Computed values

Mg2RhCu3 (R-3m) by RPBE (remark: +2.28 eV and +2.80 eV on other faces) -> RPBE-calculated carbon adsorption energy ΔE_C* 3.37 eV